Simulation summary

Formula  Space group  Case  Functional  Remark  Result  experiment
substrate-free ZrO2 film with a thickness of 5 cation layers, cut parallel to the (111) plane of the polar Pca21 crystal  -  polar axis c, with 5 H2O taken up on each face per 46 Å² cell  r2SCAN+rVV10  not checked against measurements; some molecules are loosely bound and turn easily; sensitive to the arrangement of H  vacuum-level shift on going from the negatively to the positively polarised face -2.07 eV; IP − IP_bare (each from the bulk valence band edge and averaged over both faces) -0.98 eV  -
Ge  Fd-3m, no. 227  ordered alloy with Si substituting for 1 of 8 Ge atoms, neutral Ge7Si cell of symmetry P-43m, in shear on (111) along [11-2], other stresses relaxed  DFT-r2SCAN  -  Cauchy shear stress τ under 35% shear deformation 6.34 GPa  -
fcc Li  -  -  DFT-PBEsol  -  unit cell dimension a 4.3227 angstrom  a = 4.404 Å (fcc, 78 K, induced by deformation)
Y silicate Y-O bond cleavage by H3PO4 (Y(OH)2(H2O)-OSi(OH)3 cluster, water as solvent)  -  3 further explicit waters, etchant at 1 mol/L, an alternative to the lowest path found, a path on which the metal first binds the new group  LC-ωPBE-D3(BJ)/SMD//B3LYP-D4  this method missed its lab check; the metal has fewer neighbors than in many solids, so may react far more easily than its film; the metal may hold too few waters; ωB97M-V's barriers on metals are below measured ones; forms with a further bridge, which can be much lower, were left out  activation free energy at 25 °C (largest rise from the reactants or any earlier minimum) 53.7 kJ/mol  -
Se at the Σ5 (210)[001] symmetric tilt grain boundary in fcc Cu  -  one solute atom per 0.86 nm²  DFT-r2SCAN  only its sign was checked against measurements  change in ideal work of separation per segregant atom, Rice-Wang thermodynamic model, segregant at its most favourable site on either fracture surface (negative if embrittling) -1.94 eV; change in work of separation per unit area (solute at its most stable site on either fracture surface) -0.36 J/m^2  -
fluorinated α-Al2O3(0001), with 15.3 F per nm²  -  ligand transfer F* + AlCl(CH3)2 → Cl* + AlF(CH3)2, which hands Cl to a top Al atom (originally bonded to 3 O and 3 F; already with 1 Cl in place of as many F), 1.37 nm² cell  r2SCAN+rVV10  a surface atom is also pulled from its site; the product has a lower form  ΔZPE of reaction (separated reactants → separated products) -0.03 eV  -
gas-phase reaction MoO2(tBu-amd)2 + H2 → MoO2H(tBu-amd) + HtBu-amd  -  tBu-amd: N,N'-di-tert-butylacetamidinato  PBE0-D3(BJ)  not checked against measurements  ΔH_rxn at 298 K 22.5 kJ/mol; ΔS_rxn at 298 K and 1 bar 116 J/(mol K)  -
encounter complex for gas-phase conversion of WOF4 and AlH3 into WH(O)F3 and AlH2F by ligand exchange  -  singlet  PBE0-D3(BJ)//ωB97X-D3(BJ)  not checked against measurements  ΔH(298 K) relative to separated reactants -91.9 kJ/mol  -
magnesium–gold neutral-atom pair in isolation  -  lowest electronic state found  scalar-relativistic r2SCAN  -  E_HOMO at R = 1.2 Å -3.80 eV; E_HOMO at R = 1.3 Å -3.78 eV; E_HOMO at R = 1.4 Å -3.82 eV; E_HOMO at R = 1.5 Å -3.87 eV; E_HOMO at R = 1.6 Å -3.94 eV; E_HOMO at R = 1.8 Å -4.08 eV  -
gas-phase dissociative ionization e⁻ + Sb(SiMe3)2 → Sb(SiMe3) + SiMe3⁺ + 2 e⁻  -  -  PBE0-D3(BJ)//ωB97X-D3(BJ)  not checked against measurements  reaction threshold energy from thermochemistry at 0 K 8.75 eV  -
clean Si(001)-2×1 covered by a two-atomic-layer Ge overlayer  -  neutral Ga atom on Si's site, 2.36 nm² cell  r2SCAN+rVV10  includes a rearrangement of the surface  mean length of the Ga atom's bonds to the host (in the third atomic layer (under a dimer row)) 2.58 Å  -
anatase TiO2:Si (1 Si_Ti per 8 f.u.)  -  (001) film at -2% biaxial strain, space group P-42m  DFT-PBEsol  not checked against measurements  minimum Γ-point optical phonon wavenumber (24-atom cell, without LO/TO splitting) 42 cm^-1; highest Γ-point optical phonon frequency (24-atom cell, without LO-TO splitting) 861 cm^-1  -
reaction SiH2OC(CH3)(CHC(CH3)(O))* → acac* + SiH2* on Ni/Si-terminated NiSi(010) (axes b < a < c)  -  acac: acetylacetonate  rev-vdW-DF2  not checked against measurements  Δ_rE for separately adsorbed species -0.45 eV  -
O3 adsorbed on a bare InP(110) slab  -  coverage 0.68 per nm², reacted: split into 3 × O (on In and P), 2 O-O bonds opened  rev-vdW-DF2//r2SCAN+rVV10  the same calculation in r2SCAN+rVV10 missed its lab check; other products may be lower  reactive adsorption energy E_ads vs. gas-phase adsorbate (more negative = stronger binding) -8.99 eV  -
O-vacancy defect with NH added, near the a-HfO2/a-In2O3 heterointerface  -  1.0 Å into the amorphous HfO2 from interface 1  HISS  one site in one model; the passivant doesn't stay bonded at the defect; its depth differs with its charge; the same calculation in HSE06 missed its lab check  ε(+4/+3) − E_VBM, a-In2O3 1.77 eV; ε(+3/+1) − E_VBM, a-In2O3 1.97 eV  -
H-terminated Si(110) (apart from the reaction site)  -  band of the scissor of SiH2 bonded to Cl and Ge (one mode per cell) at the reacting site after the step SiH2Cl2(g) → SiH2Cl* + Cl* (at two bonded surface atoms (bare Ge and bare Ge)), 1.3 nm² cell  rev-vdW-DF2  not checked against measurements; the product may have lower forms  out-of-plane IR intensity per cell 4.3 km/mol  -